At the DFT-LDA level, antipolar Pbca-Hf<sub>0.5</sub>Zr<sub>0.5</sub>O<sub>2</sub> with 1.56% O-site vacancies that are not charge-compensated (coherent with the (001) plane of the polar phase at 0% biaxial strain, in its own most stable orientation, one SQS supercell (Hf<sub>16</sub>Zr<sub>16</sub>O<sub>63</sub>)) (remark: not checked against measurements) shows a pseudocubic lattice parameter, shortest axis of 4.970 Å, a b<sub>pc</sub> (a<sub>pc</sub> ≤ b<sub>pc</sub> ≤ c<sub>pc</sub>) of 4.997 Å and a longest pseudocubic lattice parameter of 5.197 Å.
According to DFT (r2SCAN), antipolar orthorhombic (Pbca) Hf0.25Zr0.75O2 with Gd on 6.25% of the cation sites and compensating vacancies on 1.56% of the O sites (stress-free, one quasi-random Zr23Hf7Gd2O63 cell) (remark: not checked against measurements) has a pseudocubic lattice parameter, shortest axis of 5.057 Å, a b<sub>pc</sub> (a<sub>pc</sub> ≤ b<sub>pc</sub> ≤ c<sub>pc</sub>) of 5.122 Å and a longest pseudocubic lattice parameter of 5.278 Å.
According to DFT-LDA, polar orthorhombic (Pca21) ZrO<sub>2</sub> with Sc on 12.5% of the cation sites and compensating vacancies on 3.12% of the O sites (coherent with the (001) plane of the polar phase at 0% biaxial strain, in its own most stable orientation, one SQS supercell (Zr<sub>28</sub>Sc<sub>4</sub>O<sub>62</sub>)) (remark: not checked against measurements) has a pseudocubic lattice parameter, shortest axis of 5.025 Å, a b<sub>pc</sub> (a<sub>pc</sub> ≤ b<sub>pc</sub> ≤ c<sub>pc</sub>) of 5.050 Å and a longest pseudocubic lattice parameter of 5.148 Å.
At the DFT (r2SCAN) level, Ca/Nb co-doped tetragonal HfO<sub>2</sub> (P42/nmc) with 6.25% Ca and 12.5% Nb on the cation sites (σ = 0, single SQS configuration, Hf<sub>26</sub>Nb<sub>4</sub>Ca<sub>2</sub>O<sub>64</sub>) (remark: not checked against measurements; the tetragonal cell is distorted, and is tetragonal only on average) shows a pseudocubic lattice parameter, shortest axis of 5.067 Å, a b<sub>pc</sub> (a<sub>pc</sub> ≤ b<sub>pc</sub> ≤ c<sub>pc</sub>) of 5.082 Å and a longest pseudocubic lattice parameter of 5.311 Å.
At the r2SCAN+rVV10 level, Hf<sub>0.5</sub>Zr<sub>0.5</sub>O<sub>2</sub> in the tetragonal P42/nmc phase with 6.25% tin substitution on the cation sublattice (coherent with the (111) plane of the polar phase at -2% biaxial strain, in its own most stable orientation, one SQS supercell (Hf<sub>15</sub>Zr<sub>15</sub>Sn<sub>2</sub>O<sub>64</sub>)) (remark: not checked against measurements; the tetragonal cell is distorted, and is tetragonal only on average) shows a pseudocubic lattice parameter, shortest axis of 5.102 Å, a b<sub>pc</sub> (a<sub>pc</sub> ≤ b<sub>pc</sub> ≤ c<sub>pc</sub>) of 5.105 Å and a longest pseudocubic lattice parameter of 5.272 Å.
At the r2SCAN+rVV10 level, polar orthorhombic (Pca21) ZrO<sub>2</sub> (in-plane cell vectors of the polar phase's (011) plane scaled by -1% biaxial strain, own orientation of lowest energy) (remark: not checked against measurements) shows a pseudocubic lattice parameter, shortest axis of 5.063 Å, a b<sub>pc</sub> (a<sub>pc</sub> ≤ b<sub>pc</sub> ≤ c<sub>pc</sub>) of 5.077 Å and a longest pseudocubic lattice parameter of 5.218 Å.
At the DFT (r2SCAN) level, tetragonal (P42/nmc) Hf0.75Zr0.25O2 with Ga on 6.25% of the cation sites and compensating vacancies on 1.56% of the O sites (stress-free, one quasi-random Hf23Zr7Ga2O63 cell) (remark: not checked against measurements; the tetragonal cell is distorted, and is tetragonal only on average) shows a pseudocubic lattice parameter, shortest axis of 5.072 Å, a b<sub>pc</sub> (a<sub>pc</sub> ≤ b<sub>pc</sub> ≤ c<sub>pc</sub>) of 5.088 Å and a longest pseudocubic lattice parameter of 5.201 Å.
According to DFT (r2SCAN), Hf<sub>0.5</sub>Zr<sub>0.5</sub>O<sub>2</sub> with the monoclinic P21/c structure, Mg acceptors on 6.25% of the cation sublattice, O-site vacancies (3.12%) providing charge compensation (coherent with the (111) plane of the polar phase at -2% biaxial strain, in its own most stable orientation, one SQS supercell (Hf<sub>15</sub>Zr<sub>15</sub>Mg<sub>2</sub>O<sub>62</sub>)) (remark: not checked against measurements; the monoclinic phase is strongly distorted) has a pseudocubic lattice parameter, shortest axis of 5.066 Å, a b<sub>pc</sub> (a<sub>pc</sub> ≤ b<sub>pc</sub> ≤ c<sub>pc</sub>) of 5.151 Å and a longest pseudocubic lattice parameter of 5.321 Å.
According to DFT (PBEsol), Y/V co-doped tetragonal HfO<sub>2</sub> (P42/nmc) with 3.12% Y and 3.12% V on the cation sites (σ = 0, single SQS configuration, Hf<sub>30</sub>YVO<sub>64</sub>) (remark: not checked against measurements; the tetragonal cell is distorted, and is tetragonal only on average) has a pseudocubic lattice parameter, shortest axis of 5.058 Å, a b<sub>pc</sub> (a<sub>pc</sub> ≤ b<sub>pc</sub> ≤ c<sub>pc</sub>) of 5.068 Å and a longest pseudocubic lattice parameter of 5.193 Å.
According to DFT (PBEsol), Mg/Nb co-doped tetragonal Hf<sub>0.5</sub>Zr<sub>0.5</sub>O<sub>2</sub> (P42/nmc) with 6.25% Mg and 12.5% Nb on the cation sites (σ = 0, single SQS configuration, Hf<sub>13</sub>Zr<sub>13</sub>Nb<sub>4</sub>Mg<sub>2</sub>O<sub>64</sub>) (remark: not checked against measurements; the tetragonal cell is distorted, and is tetragonal only on average) has a pseudocubic lattice parameter, shortest axis of 5.042 Å, a b<sub>pc</sub> (a<sub>pc</sub> ≤ b<sub>pc</sub> ≤ c<sub>pc</sub>) of 5.047 Å and a longest pseudocubic lattice parameter of 5.188 Å.
According to r2SCAN+rVV10, antipolar orthorhombic Pbca HfO<sub>2</sub> with an yttrium cation fraction of 6.25% and a compensating oxygen-vacancy concentration of 1.56% of O sites (coherent with the (111) plane of the polar phase at -2% biaxial strain, in its own most stable orientation, one SQS supercell (Hf<sub>30</sub>Y<sub>2</sub>O<sub>63</sub>)) (remark: not checked against measurements) has a pseudocubic lattice parameter, shortest axis of 4.995 Å, a b<sub>pc</sub> (a<sub>pc</sub> ≤ b<sub>pc</sub> ≤ c<sub>pc</sub>) of 5.036 Å and a longest pseudocubic lattice parameter of 5.186 Å.
At the r2SCAN+rVV10 level, Hf<sub>0.75</sub>Zr<sub>0.25</sub>O<sub>2</sub> with the monoclinic P21/c structure, Ga acceptors on 12.5% of the cation sublattice, O-site vacancies (3.12%) providing charge compensation (σ = 0, single SQS configuration, Hf<sub>21</sub>Zr<sub>7</sub>Ga<sub>4</sub>O<sub>62</sub>) (remark: not checked against measurements) shows a pseudocubic lattice parameter, shortest axis of 5.107 Å, a b<sub>pc</sub> (a<sub>pc</sub> ≤ b<sub>pc</sub> ≤ c<sub>pc</sub>) of 5.111 Å and a longest pseudocubic lattice parameter of 5.311 Å.
At the DFT (PBEsol) level, Mg/Nb-codoped HfO<sub>2</sub> in the antipolar Pbca phase, 3.12 cation% Mg and 6.25 cation% Nb (σ = 0, single SQS configuration, Hf<sub>29</sub>Nb<sub>2</sub>MgO<sub>64</sub>) (remark: not checked against measurements) shows a pseudocubic lattice parameter, shortest axis of 4.978 Å, a b<sub>pc</sub> (a<sub>pc</sub> ≤ b<sub>pc</sub> ≤ c<sub>pc</sub>) of 5.037 Å and a longest pseudocubic lattice parameter of 5.208 Å.
At the hybrid DFT (HSE06) level, tetragonal (P42/nmc) HfO2 with Y on 12.5% of the cation sites, Ge on 6.25% of the cation sites and compensating vacancies on 3.12% of the O sites (stress-free, one quasi-random Hf26Y4Ge2O62 cell) (remark: not checked against measurements; the tetragonal cell is distorted, and is tetragonal only on average) shows a pseudocubic lattice parameter, shortest axis of 5.092 Å, a b<sub>pc</sub> (a<sub>pc</sub> ≤ b<sub>pc</sub> ≤ c<sub>pc</sub>) of 5.121 Å and a longest pseudocubic lattice parameter of 5.135 Å.
According to DFT-LDA, antipolar orthorhombic (Pbca) HfO2 with Sr on 6.25% of the cation sites and compensating vacancies on 3.12% of the O sites, with the dopants filling adjacent cation planes in turn, normal to the polar phase's c axis (stress-free, Hf30Sr2O62 cell) (remark: not checked against measurements) has a pseudocubic lattice parameter, shortest axis of 4.970 Å, a b<sub>pc</sub> (a<sub>pc</sub> ≤ b<sub>pc</sub> ≤ c<sub>pc</sub>) of 5.050 Å and a longest pseudocubic lattice parameter of 5.191 Å.
According to DFT (r2SCAN), P21/c monoclinic Hf<sub>0.5</sub>Zr<sub>0.5</sub>O<sub>2</sub> with cation-site La (6.25%) and anion-site H (3.12%) (σ = 0, single SQS configuration, Hf<sub>15</sub>Zr<sub>15</sub>La<sub>2</sub>O<sub>62</sub>H<sub>2</sub>) (remark: not checked against measurements) has a pseudocubic lattice parameter, shortest axis of 5.163 Å, a b<sub>pc</sub> (a<sub>pc</sub> ≤ b<sub>pc</sub> ≤ c<sub>pc</sub>) of 5.234 Å and a longest pseudocubic lattice parameter of 5.327 Å.
At the DFT (r2SCAN) level, antipolar orthorhombic Pbca ZrO<sub>2</sub> with a silver cation fraction of 6.25% and a compensating oxygen-vacancy concentration of 4.69% of O sites (σ = 0, single SQS configuration, Zr<sub>30</sub>Ag<sub>2</sub>O<sub>61</sub>) (remark: not checked against measurements) shows a pseudocubic lattice parameter, shortest axis of 5.038 Å, a b<sub>pc</sub> (a<sub>pc</sub> ≤ b<sub>pc</sub> ≤ c<sub>pc</sub>) of 5.146 Å and a longest pseudocubic lattice parameter of 5.268 Å.
According to DFT (PBEsol), polar orthorhombic (Pca21) Hf<sub>0.5</sub>Zr<sub>0.5</sub>O<sub>2</sub> with Sc on 12.5% of the cation sites and compensating vacancies on 3.12% of the O sites (coherent with the (001) plane of the polar phase at -2% biaxial strain, in its own most stable orientation, one SQS supercell (Hf<sub>14</sub>Zr<sub>14</sub>Sc<sub>4</sub>O<sub>62</sub>)) (remark: not checked against measurements) has a pseudocubic lattice parameter, shortest axis of 4.937 Å, a b<sub>pc</sub> (a<sub>pc</sub> ≤ b<sub>pc</sub> ≤ c<sub>pc</sub>) of 5.105 Å and a longest pseudocubic lattice parameter of 5.245 Å.
According to DFT-LDA, polar orthorhombic (Pca21) HfO2 with Ti on 12.5% of the cation sites (clamped to the polar phase's (001) plane at 0% biaxial strain, in its own lowest orientation, one quasi-random Hf28Ti4O64 cell) (remark: not checked against measurements) has a pseudocubic lattice parameter, shortest axis of 4.937 Å, a b<sub>pc</sub> (a<sub>pc</sub> ≤ b<sub>pc</sub> ≤ c<sub>pc</sub>) of 4.968 Å and a longest pseudocubic lattice parameter of 5.156 Å.
At the DFT (PBEsol) level, nitrogen-doped polar orthorhombic ZrO<sub>2</sub> (space group Pca2_1), N on 3.12% of anion sites, compensating V_O on 1.56% of O sites (lattice-matched to the (001) plane of the polar phase at -2% biaxial strain, in its own lowest-energy orientation, Zr<sub>32</sub>O<sub>61</sub>N<sub>2</sub> supercell) (remark: not checked against measurements) shows a pseudocubic lattice parameter, shortest axis of 4.953 Å, a b<sub>pc</sub> (a<sub>pc</sub> ≤ b<sub>pc</sub> ≤ c<sub>pc</sub>) of 5.146 Å and a longest pseudocubic lattice parameter of 5.277 Å.
At the r2SCAN+rVV10 level, lanthanum and vanadium co-doped HfO<sub>2</sub>, monoclinic P21/c polymorph, 6.25% and 6.25% of cation sites respectively (σ = 0, single SQS configuration, Hf<sub>28</sub>La<sub>2</sub>V<sub>2</sub>O<sub>64</sub>) (remark: not checked against measurements) shows a pseudocubic lattice parameter, shortest axis of 5.119 Å, a b<sub>pc</sub> (a<sub>pc</sub> ≤ b<sub>pc</sub> ≤ c<sub>pc</sub>) of 5.165 Å and a longest pseudocubic lattice parameter of 5.358 Å.
According to r2SCAN+rVV10, antipolar orthorhombic Pbca Hf<sub>0.5</sub>Zr<sub>0.5</sub>O<sub>2</sub> with a thulium cation fraction of 12.5% and a compensating oxygen-vacancy concentration of 3.12% of O sites (σ = 0, single SQS configuration, Hf<sub>14</sub>Zr<sub>14</sub>Tm<sub>4</sub>O<sub>62</sub>) (remark: not checked against measurements) has a pseudocubic lattice parameter, shortest axis of 5.055 Å, a b<sub>pc</sub> (a<sub>pc</sub> ≤ b<sub>pc</sub> ≤ c<sub>pc</sub>) of 5.119 Å and a longest pseudocubic lattice parameter of 5.252 Å.
According to DFT (r2SCAN), Pbca ZrO<sub>2</sub> doped with 3.12% Sr on the cation sublattice, with 1.56% charge-compensating plus 3.12% uncompensated vacancies on the O sublattice (σ = 0, single SQS configuration, Zr<sub>31</sub>SrO<sub>61</sub>) (remark: not checked against measurements) has a pseudocubic lattice parameter, shortest axis of 5.048 Å, a b<sub>pc</sub> (a<sub>pc</sub> ≤ b<sub>pc</sub> ≤ c<sub>pc</sub>) of 5.111 Å and a longest pseudocubic lattice parameter of 5.270 Å.
According to r2SCAN+rVV10, polar orthorhombic (Pca21) ZrO2 with Ga on 12.5% of the cation sites and compensating vacancies on 3.12% of the O sites (clamped to the polar phase's (001) plane at 0% biaxial strain, in its own lowest orientation, one quasi-random Zr28Ga4O62 cell) (remark: not checked against measurements; the best-oriented polar phase is strongly distorted) has a pseudocubic lattice parameter, shortest axis of 5.043 Å, a b<sub>pc</sub> (a<sub>pc</sub> ≤ b<sub>pc</sub> ≤ c<sub>pc</sub>) of 5.078 Å and a longest pseudocubic lattice parameter of 5.262 Å.